rhombohedral Rb₃MgPa₃S₈ [R3̄m, no. 166] by r2SCAN+rVV10 -> Pa atomic magnetic moment μ(Pa) 1.03 μB
monoclinic Rb₂GaNpBr₆ [P2₁/c, no. 14] by r2SCAN+U -> Np atomic magnetic moment μ(Np) 3.77 μB
CaNi4Zn [F-43m] by r2SCAN -> Ca atomic magnetic moment μ(Ca) -0.03 μB, Ni atomic magnetic moment μ(Ni) 0.43 μB
tetragonal MoZnSn₄ [I4/mcm, no. 140] by r2SCAN -> Mo atomic magnetic moment μ(Mo) 0.25 μB
monoclinic Na₃MoF₇ [Cm, no. 8] by r2SCAN+U -> Mo atomic magnetic moment μ(Mo) 1.15 μB
cubic NaEuCoH₆ [F4̄3m, no. 216] by r2SCAN -> Eu atomic magnetic moment μ(Eu) 6.64 μB, Co atomic magnetic moment μ(Co) 0.11 μB
orthorhombic TaNi₅Rh₂ [Pbam, no. 55] by r2SCAN -> Ta atomic magnetic moment μ(Ta) -0.11 μB, Rh atomic magnetic moment μ(Rh) 0.32 μB
triclinic C₁₆H₂₂N₈NiO₁₀ [P1̄, no. 2] by r2SCAN+rVV10 -> Ni atomic magnetic moment μ(Ni) 1.68 μB
Tl2PaBr4F2 [C2/m] by r2SCAN+rVV10 -> Pa atomic magnetic moment μ(Pa) 0.76 μB
monoclinic Na₂CoMn₂S₆ [C2/m, no. 12] by r2SCAN -> Co atomic magnetic moment μ(Co) 0.08 μB, Mn atomic magnetic moment μ(Mn) 3.42 μB
cubic Ca₆Al₂NF [Fm3̄m, no. 225] by r2SCAN -> Al atomic magnetic moment μ(Al) 0.12 μB
rhombohedral Sr₂Rh₃Pt [R3̄m, no. 166] by r2SCAN -> Rh atomic magnetic moment μ(Rh) 0.07 μB
trigonal RbNaTaBr₆ [P3̄1c, no. 163] by r2SCAN+rVV10 -> Ta atomic magnetic moment μ(Ta) 0.62 μB
cubic SrUF₆ [Fm3̄m, no. 225] by r2SCAN+U -> U atomic magnetic moment μ(U) 1.67 μB
cubic V₆MnAl [Pm3̄, no. 200] by r2SCAN -> V atomic magnetic moment μ(V) 0.34 μB, Mn atomic magnetic moment μ(Mn) -2.64 μB
monoclinic C₁₄H₈CuN₄S₂ [C2/c, no. 15] by r2SCAN+rVV10 -> Cu atomic magnetic moment μ(Cu) 0.68 μB